Calculated properties

DFT (r2SCAN) run on orthorhombic PdSi (Pnma, No. 62), MnP-type phase, lattice parameters b < a < c, shear deformation in the (101)[010] system with relaxation of the other stresses (remark: not checked against measurements) finished: engineering shear strain γm corresponding to the stress maximum = 14 %
r2SCAN+rVV10 run on hexagonal MoS2 (P6_3/mmc, No. 194), 2H, relaxed (pure) shear in the (0001)[2-1-10] system (remark: not checked against measurements) finished: engineering shear strain γm corresponding to the stress maximum = 7.0 %
RPBE run on cubic CoFe (Pm-3m, No. 221), under (112)[-1-11] shear, all other stress components relaxed (remark: not checked against measurements) finished: engineering shear strain γm corresponding to the stress maximum = 18.7 %
RPBE run on hexagonal MoSi2 (P6_222, No. 180), C40 structure, (0001)[01-10] shear, all other stress components relaxed (remark: not checked against measurements; treated as a metal, though r2SCAN gives it a small gap) finished: engineering shear strain γm corresponding to the stress maximum = 21 %
DFT-PBEsol run on Si (Fd-3m), ordered alloy with N on 1 of 16 Si sites, neutral Si15N cell of symmetry R3m, in shear on (111) along [11-2], other stresses relaxed (remark: not checked against measurements; the structure may change to another form before the highest stress; the cell distorts with no load, and only one orientation of that was followed; earlier instabilities weren't tested) finished: engineering shear strain γm corresponding to the stress maximum = 29.3 %, ideal shear strength change (τ_alloy − τ_host)/τ_host = -41.3 %
RPBE run on tetragonal NbAl3 (I4/mmm, No. 139), D022 structure, shear on the (110) plane in the [1-11] direction, remaining stresses relaxed to zero (remark: not checked against measurements) finished: engineering shear strain γm corresponding to the stress maximum = 22.5 %
optB88-vdW run on trigonal ZrS2 (P-3m1, No. 164), 1T, (0001)[2-1-10] shear, other stresses relaxed (remark: not checked against measurements; the indices depend on the axes' setting, which may be turned 180° about c from the usual one) finished: engineering shear strain γm corresponding to the stress maximum = 8.8 %
DFT (r2SCAN) run on monoclinic Cu6Sn5 (C2/c, No. 15), η′-phase structure, axes b < c < a, β = 98°, in shear on (110) along [1-10], other stresses relaxed (remark: not checked against measurements; earlier instabilities weren't tested) finished: engineering shear strain γm corresponding to the stress maximum = 17.5 %
RPBE run on cubic ZrN (Fm-3m, No. 225), under (001)[100] shear, all other stress components relaxed (remark: not checked against measurements) finished: engineering shear strain γm corresponding to the stress maximum = 28 %
DFT (r2SCAN) run on cubic Ru (Fm-3m, No. 225), under (001)[100] shear, all other stress components relaxed (remark: not checked against measurements; in r2SCAN an instability sets in before the peak) finished: engineering shear strain γm corresponding to the stress maximum = 21.9 %
DFT (r2SCAN) run on cubic GaSb (F-43m, No. 216), under (111)[-1-12] shear, all other stress components relaxed (remark: not checked against measurements) finished: engineering shear strain γm corresponding to the stress maximum = 26.8 %
DFT (r2SCAN) run on cubic Al3Sc (Pm-3m, No. 221), L1₂, sheared along [001] on (110), normal and other shear stresses relaxed (remark: not checked against measurements; in r2SCAN an instability sets in before the peak) finished: engineering shear strain γm corresponding to the stress maximum = 35 %
RPBE run on cubic NiSi2 (Fm-3m, No. 225), CaF2-type, under pure shear stress on (111) along [11-2] (remark: not checked against measurements) finished: engineering shear strain γm corresponding to the stress maximum = 24.5 %
DFT (r2SCAN) run on Re (P63/mmc), in shear on (0001) along [2-1-10], other stresses relaxed (remark: not checked against measurements; in r2SCAN the structure is unstable, or nearly so, even before it's strained; earlier instabilities weren't tested) finished: engineering shear strain γm corresponding to the stress maximum = 13 %
RPBE run on CdTe (F-43m), in shear on (110) along [001], other stresses relaxed (remark: not checked against measurements) finished: engineering shear strain γm corresponding to the stress maximum = 28 %